1. a-InGaZnO4 (cooling rate 270 K/ps), O atom (bonded to 2 Ga and 1 Zn; 3.57 Å from the defect) at an O vacancy (charge +2; the missing O was bonded to 1 In and 2 Zn; nearest metals Zn at 1.9 Å, Zn at 2.3 Å, In at 2.4 Å, Zn at 3.3 Å and In at 3.3 Å): LAK on r2SCAN geometries (remark: such values missed their lab check; a learned potential made the glass) quadrupole coupling C_Q of ¹⁷O 4.30 MHz
2. gas-phase dissociation BCl3(py)⁺ → BCl3 + pyridine⁺, py: pyridine: ωB97M-V//ωB97X-D3(BJ) (remark: not checked against measurements) dissociation energy at 0 K 0.82 eV
3. bcc W(100) capped with a thin melt-quenched TiN layer, surface cell of 161 Å², layer of 44 atoms/nm², ensemble average over 2 samples: PBEsol + Boltzmann transport (remark: the same calculation in r2SCAN missed its lab check; a learned potential made the layer; the bare face reconstructs in this cell; so thin a layer can crystallize, which makes the result depend on the cell; a lower electronic state was found but not used) diffuseness 1 - p of electron scattering (share of drift momentum lost, 0 if specular) 0.761, added resistivity times thickness per surface of a thick film 13.17 μΩ cm nm
4. Pd2Si (P-62m), randomly distributed Pd_Si substitutional defects, 5.8 defects per 100 lattice sites, i.e. 17% of the Si sublattice, static lattice, directionally averaged: LDA + Kubo-Greenwood on PBEsol geometries (remark: not checked against measurements; part may come from the host's own distortion; many defects may have changed form on relaxing) residual resistivity 81.3 μΩ cm, residual resistivity per defect concentration 14 μΩ cm per % of sites
5. alpha-quartz SiO2 (P3_221), nearest-neighbor Vac_Si–H_i pair, charge 0, spin 1/2, about C1 symmetry, nucleus: O with 2 Si at 1.69 to 1.70 Å, part of the defect, 2.9 Å from the atom with the most spin: DFT-HSE06 principal ¹⁷O hyperfine value (smallest in size) -0.03 MHz, principal ¹⁷O hyperfine value (middle in size) 0.92 MHz, principal ¹⁷O hyperfine value (largest in size) 1.04 MHz, core-polarization part of the isotropic ¹⁷O hyperfine coupling -0.01 MHz
6. gaseous CoOI2, name: diiodooxocobalt: binary-encounter-Bethe (BEB) theory on Hartree-Fock orbitals with an ωB97M-V threshold (remark: not checked against measurements; its ionization threshold is unsure; Hartree-Fock's electronic state may differ from DFT's; a ground state's spin is unsure) total electron-impact ionization cross section at 10 eV 0.0944 Å², total electron-impact ionization cross section at 12 eV 0.970 Å², total electron-impact ionization cross section at 15 eV 3.16 Å², total electron-impact ionization cross section at 20 eV 6.39 Å², total electron-impact ionization cross section at 30 eV 10.3 Å², total electron-impact ionization cross section at 50 eV 13.0 Å²
7. amorphous HfO2 surface with an OH density of 6.7 nm⁻², tetrakis(dimethylamido)hafnium adsorbed on a full inhibitor layer of chlorotrimethylsilane (bound by SiMe3Cl + H* → SiC3H9* + HCl; 2.5 per nm²), less one molecule per cell,, supercell area of 1.19 nm²: optB88-vdW//r2SCAN+rVV10 (remark: not checked against measurements; one patch of a glass that a learned potential made) molecular adsorption energy (negative if bound) -1.37 eV
8. amorphous Si3N4 with surface densities of 4.3 NH2 and 4.3 NH per nm², reaction NMe3 → C3H9N* (in which the surface's N-Si bond parts; NMe3 = trimethylamine), at a gas pressure of 10 Pa, in a 1.16 nm² simulation cell: transition-state theory on optB88-vdW//r2SCAN+rVV10 (remark: r2SCAN+rVV10 missed its lab check on sticking probabilities; its edge-sharing tetrahedra may be unusually reactive; one patch of a glass that a learned potential made; other bonds change too; the product can fall back, so it assumes a further step that takes 1 s; the slab has a lower form) log10 of the net rate per site in s⁻¹, ignoring competing reactions (150 °C) -9.0, log10 of the net rate per site in s⁻¹, ignoring competing reactions (250 °C) -9.4, log10 of the net rate per site in s⁻¹, ignoring competing reactions (350 °C) -10.1, log10 of the net rate per site in s⁻¹, ignoring competing reactions (450 °C) -10.6
9. zinc-blende SiGe, O_i, an ordered alloy, charge 0, Cs symmetry, atom: the defect's O, with 1 Si and 1 Ge as neighbours: DFT-r2SCAN on-site force constant (stiffest axis, with all other atoms held) 50.1 eV/Å², on-site force constant (middle axis, with all other atoms held) 5.20 eV/Å², on-site force constant (softest axis, with all other atoms held) 0.92 eV/Å²
10. amorphous phase of In-Ga-Zn-O with 1:3:6 cation stoichiometry, H atom (neighbours Zn at 1.74 Å (which has 3 O), Zn at 1.75 Å (3 O); nearest O at 2.42 and 2.45 Å) with the most spin in its sphere at interstitial H (charge 0; as H on metal; nearest metals Zn at 1.7 Å, Zn at 1.7 Å, Ga at 2.8 Å, Zn at 2.8 Å and Zn at 3.1 Å): HSE06 on r2SCAN geometries (remark: a learned potential made the glass; the structure isn't a minimum in HSE06; this form is never the stable one in HSE06) isotropic ¹H hyperfine coupling 800 MHz, principal ¹H hyperfine value (smallest in size) 797 MHz, principal ¹H hyperfine value (middle in size) 799 MHz, principal ¹H hyperfine value (largest in size) 804 MHz
11. calcium- and silicon-codoped wurtzite AlN, with 8.33% and 8.33% of cation sites occupied, respectively, zero stress, single Al40Ca4Si4N48 SQS, homogeneous polarization switching via the nonpolar h-BN-like phase: r2SCAN+rVV10 volume per cation site (at the transition state) 20.34 Å³, c/a ratio (at the transition state) 1.285, calculated band gap (at the transition state) 3.36 eV
12. gaseous Ge(CH2Ph)Cl2, name: (benzyl)dichlorogermanium: ωB97M-V//ωB97X-D3(BJ) (remark: not checked against measurements) adiabatic ionization energy 7.32 eV
13. La2O3(0001) (hexagonal, hydroxylated, 10.0 OH/nm²), inhibitor layer of butanethiol (bound by BuSH + OH* → C4H9S* + H2O), grafting density 0.8 molecules/nm², 1.20 nm² simulation cell: r2SCAN+rVV10 (remark: the slab has a lower form) mean length of the S-La bonds to the surface 3.17 Å, mean Bader charge of a molecule's largest adsorbed fragment -0.74 e, change in the cell's dipole moment from the uninhibited surface (positive if its positive end points outward) -0.12 e Å
14. amorphous In-Ga-Zn oxide (In:Ga:Zn = 3:1:2), In atom (bonded to 5 O; 3.75 Å from the defect) at interstitial H (charge -1; as a hydroxyl; nearest metals Zn at 2.4 Å, Zn at 2.4 Å, Zn at 2.6 Å, In at 2.6 Å and In at 2.7 Å): LAK on r2SCAN geometries (remark: such values missed their lab check, which had only other elements; a learned potential made the glass; it may ionize in a larger cell; metals trap two of the electrons, and in HSE06 such forms are almost never as stable as charge +1) quadrupole coupling C_Q of ¹¹⁵In -313 MHz
15. the reaction ring-C6* → chain-C6* on Rh(211), chain-C6: a chain of bare carbon atoms, ring-C6: a ring of bare carbon atoms: rev-vdW-DF2 (remark: this method missed its lab check) activation barrier from the adsorbed reactant 0.70 eV
16. the reaction Ta(HI)(NH)I* → Ta(NH)I* + HI* on N-terminated ε-TaN(10-11): harmonic transition-state theory on optB88-vdW//rev-vdW-DF2 (remark: the same calculation in rev-vdW-DF2 missed its lab check on barriers) log10 of the forward rate constant in s⁻¹ (200 °C) 11.2, log10 of the forward rate constant in s⁻¹ (300 °C) 11.5, log10 of the forward rate constant in s⁻¹ (400 °C) 11.6, log10 of the backward rate constant in s⁻¹ (300 °C, per site at unit coverages) 9.4